| compound | space group | system | method | remark | result |
|---|---|---|---|---|---|
| aqueous conversion of [In(C2H3O2)3(H2O)3] (octahedral, singlet, ligand bound by 3 carboxyl O) to [In(C2H3O2)3(H2O)2] (pentagonal bipyramidal, singlet, ligand bound by 5 carboxyl O) | - | balanced by liquid water; ligand, in any protonation state: acetate | PBE0-D3(BJ)/SMD//B3LYP-D4 with no outer waters | not checked against measurements | standard Gibbs energy change at 25 °C 5.3 kJ/mol |
| reaction Ru(Me-amd)2(CO)2* + O* → Ru(CH3NC(CH3)NCH2)(Me-amd)(CO)2* + OH* on Ru(0001) precovered with 7.5 O per nm² | - | 1.59 nm² cell, Me-amd: N,N'-dimethylacetamidinate | harmonic transition-state theory on optB88-vdW//rev-vdW-DF2 | the same calculation in rev-vdW-DF2 missed its lab check on clean surfaces' barriers; may be too fast, as any rise to the separated fragments isn't counted | log10 of the forward rate constant in s⁻¹ (200 °C, per site at unit coverages) -4.3; log10 of the forward rate constant in s⁻¹ (300 °C, per site at unit coverages) -1.4; log10 of the forward rate constant in s⁻¹ (400 °C, per site at unit coverages) 0.7 |
| Sb-doped MgZnO₂ (Pmc2₁), 6.25% Sb_Zn, 1.3×10²¹ cm⁻³ | - | ordered alloy host, neutral dopants in a periodic supercell, lattice fixed at undoped r2SCAN values, C_s site, without spin-orbit coupling | r²SCAN | the same calculation in HSE06 missed its lab check; another form is close in energy, and other methods may prefer it | calculated change in the band gap (undoped host with as many electrons in jellium) -0.030 eV; rise of the absorption edge (undoped host with as many electrons in jellium) 1.085 eV; optical effective mass (undoped host with as many electrons in jellium) 0.505 m_e; unscreened plasma energy (undoped host with as many electrons in jellium) 1.90 eV |
| gas-phase oxidative addition of NH₃ at Ir(hfac)(CO)₂ to form IrH(hfac)(NH₂)(CO)₂ | - | hfac: hexafluoroacetylacetonate | ωB97M-V//ωB97X-D3(BJ) | - | Eckart tunneling factor at the highest transition state (100 °C) 3.1; Eckart tunneling factor at the highest transition state (200 °C) 1.9; Eckart tunneling factor at the highest transition state (300 °C) 1.5; Eckart tunneling factor at the highest transition state (400 °C) 1.4 |
| α-cristobalite SiO₂(101) with single silanols (one OH per surface Si) at 4.9 per nm² | - | reaction Al-O-H* + Hf(NMe2)4 → Al-O-Hf(NMe2)3* + HNMe2 (next cycle's ligand exchange; following O-H* + AlMe3 → O-AlMe2* + CH4 and then O-AlMe2* + H2O → O-AlMe(OH)* + CH4 and then O-AlMe(OH)* + H2O → O-Al(OH)2* + CH4; the grafted Al is bonded to one O and one OH of the surface), in-plane supercell area 1.63 nm² | r²SCAN+rVV10 | this method missed its lab check on barriers; a barrierless path may exist; a higher saddle may lie on the way; a lower path may exist; other bonds change too; the starting surface has a lower form | activation barrier (from the adsorbed state) 0.65 eV; transition-state energy (relative to the separated reactants) -1.49 eV; reverse barrier (from the adsorbed products) 0.83 eV |
| amorphous InGaZnO₄ network | - | one N2 molecule, at rest in the deepest energy well of a single cell, centered 1.25 Å from the closest atom of the undisturbed matrix, with a closest contact of 2.45 Å between N and In | r²SCAN+rVV10 | a learned potential made the glass; bonds of the glass change | harmonic wavenumber of the guest with the glass held still (highest mode) 2450 cm-1; harmonic wavenumber of the guest with the glass held still (2nd highest mode) 350 cm-1; harmonic wavenumber of the guest with the glass held still (3rd highest mode) 280 cm-1; harmonic wavenumber of the guest with the glass held still (4th highest mode) 240 cm-1; harmonic wavenumber of the guest with the glass held still (5th highest mode) 140 cm-1; harmonic wavenumber of the guest with the glass held still (6th highest mode) 130 cm-1 |
| zinc-blende cadmium telluride | - | vacancy–hydrogen complex (V(Cd)–Hᵢ), charge +1, atom: Cd with 3 Te at 2.75 to 2.77 Å, 5.1 Å from the defect | r²SCAN | - | Bader charge of Cd (ground state) 0.57 e; change in the Bader charge of Cd (from the perfect crystal) -0.03 e |
| wurtzite aluminum nitride | - | germanium–vacancy complex (Ge(Al)–V(Al)), charge 0, spin 1, about C1 symmetry, nucleus: Al with 4 N at 1.87 to 1.91 Å, 4.6 Å from the atom with the most spin | HSE | - | quadrupole coupling eQVzz/h of ²⁷Al 4.89 MHz; field-gradient asymmetry η 0.12; net spin on the atom (in its Voronoi cell) 0.000 electrons; net s spin on the atom (in its PAW sphere) -0.003 electrons; net p spin on the atom (in its PAW sphere) -0.005 electrons; net d spin on the atom (in its PAW sphere) 0.004 electrons |
| monoclinic gallium oxide | - | tungsten dopant on a gallium site, charge +1, spin 1, on the Ga site with 6 O at a mean 2.00 Å, about C1 symmetry, nucleus: Ga with 6 O at 1.92 to 2.08 Å, 3.1 Å from the atom with the most spin | PBEsol on HSE06 geometries | the isotropic part lacks core polarization | isotropic ⁶⁹Ga hyperfine coupling a 175 MHz; axial ⁶⁹Ga hyperfine coupling b (A∥ = a + 2b) 1.91 MHz |
| rutile TiO₂, clean (110) surface | - | ordered monolayer of the sulfonic acid C4H10O3S (R-SO3H → RSO3* + H*, R = butyl, H* on a surface anion), 3.49 molecules/nm², 2 per cell | rev-vdW-DF2 | this kind of calculation missed its lab check; sensitive to the slab's thickness; such tilts were far too large | mean tilt of the tails from the surface normal 49.5 degrees |
| Al vacancy close to the SiO₂/Al₀.₂₅Ga₀.₇₅N interface for the two polar orientations of Al₀.₂₅Ga₀.₇₅N | - | 3.1 Å into the Al₀.₂₅Ga₀.₇₅N from interface 1, the metal face, (0001), of Al₀.₂₅Ga₀.₇₅N against SiO₂, site bonded to 4 N | HISS | one site in one model; the same calculation in HSE06 missed its lab check | transition level above valence band of Al0.25Ga0.75N (0/-1) 1.73 eV |
| indium zinc oxide (amorphous, 2 In per 1 Zn) | - | O atom (bonded to 3 In and 1 Zn at 1.89 to 2.27 Å), non-defective cell, melt-quench realization 7 | r²SCAN with semicore states | such values missed their lab check; a learned potential made the glass | quadrupole coupling C_Q of ¹⁷O -2.20 MHz |
| NiSi | Pnma | Cd migration by the interstitial mechanism, axes b < a < c | r²SCAN | - | magnetic moment of Cd (at the transition state) 0 μB; relaxation volume (at the transition state) 25.5 Å³; shortest Cd-Ni distance (at the transition state) 2.41 Å; shortest Cd-Si distance (at the transition state) 2.56 Å |
| 3R-like MoSi₂N₄ homobilayer with the stacking sequence AbBcBbA BcCaCcB | - | compressive normal stress of 2 GPa across the layers, letters run bottom to top, capital letters denote anions | DFT-LDA | not checked against measurements | valence band maximum relative to the vacuum above -5.281 eV; conduction band minimum relative to the vacuum above -3.797 eV |
| gaseous Ni(CO)2(NCMe) | - | name: (acetonitrile)dicarbonylnickel | ωB97M-V without VV10//ωB97X-D3(BJ) | - | dipole moment 2.69 D |
| gas-phase dissociative ionization e⁻ + Hf(NHtBu)(OMe)3 → Hf(OMe)3⁺ + NHtBu + 2 e⁻ | - | - | r²SCAN-D4//ωB97X-D3(BJ) | not checked against measurements | thermochemical threshold energy at 0 K 10.06 eV |